{"compound": "RuNa7K8C16", "space_group": "#6", "method": "r²SCAN", "remark": "the magnetic order is undecided", "largest atom-resolved magnetic moment [μB]": 1.57, "saturation magnetization [T]": 0.06, "E(lowest non-FM order) − E(FM) [meV per magnetic atom]": -2}
{"compound": "(001) GaTi3Ge2Sb2Te surface", "space_group": "#115", "system": "slab: large", "method": "RPBE", "Cl adsorption energy (RPBE) [eV]": 0.26}
{"compound": "MgGeTeO6", "space_group": "#102", "method": "r2SCAN+rVV10", "electron DOS mass [m0]": 0.33, "density of states effective mass of holes mdh [m0]": 1.55, "smallest splitting between the lowest and next conduction bands near the conduction band minimum [eV]": 1.51, "minimum directional electron effective mass [m0]": 0.32, "electron effective mass in the heaviest direction [m0]": 0.35, "energy separation between the CBM and the opposite-spin conduction band edge [eV]": 0.00}
{"compound": "ReTa3", "space_group": "#225", "method": "r²SCAN", "mean atomic volume [Å³ per atom]": 16.9}
{"compound": "AgBa2P", "space_group": "#225", "method": "HSE06", "theoretical band gap Eg [eV]": 0.61}
{"compound": "In2Ge2O7", "space_group": "Fd-3m", "method": "HSEsol", "magnetization M [μ_B/atom]": 0.00}
{"compound": "(010) PdCs2Te2 surface", "space_group": "#59", "method": "r2SCAN+rVV10", "specific surface energy [J/m²]": 0.41}
{"compound": "CaAcAlHfO6", "space_group": "Pc", "method": "r²SCAN", "EST (hole) [eV]": 0.57, "self-trapped hole level depth [eV]": 1.64}
{"compound": "In5Ge4Se14", "space_group": "#12", "method": "r2SCAN+rVV10", "mean atomic volume [Å³ per atom]": 25.6}
{"compound": "CaNiSi", "space_group": "P4/nmm", "method": "r²SCAN", "theoretical density [g/cm^3]": 3.83, "formation energy with respect to competing phases [meV/atom]": 15, "E_coh [eV per atom]": 4.38, "density of states at the Fermi level [per eV per atom]": 0.64}
{"compound": "HfTi2O", "space_group": "Cmmm", "method": "r²SCAN", "theoretical density [g/cm^3]": 8.31, "formation energy with respect to competing phases [meV/atom]": -45, "E_coh [eV per atom]": 6.20, "density of states at the Fermi level [per eV per atom]": 0.48}
{"compound": "Hf3C2O2", "space_group": "R-3m", "method": "r²SCAN", "mean atomic volume [Å³ per atom]": 13.4}
{"compound": "Zr3Si2C2", "space_group": "#194", "method": "r²SCAN", "formation enthalpy [eV per atom]": -0.68}
{"compound": "Ca2GeSe4", "space_group": "#62", "method": "HSE06", "theoretical Eg^dir [eV]": 2.87, "theoretical Eg^SOC [eV]": 2.63}
{"compound": "ZnNiLa", "space_group": "#12", "method": "r²SCAN", "magnetization M [μ_B/atom]": 0.00}
{"compound": "Pd4Te", "space_group": "#114", "method": "r²SCAN", "formation enthalpy [eV per atom]": -0.20}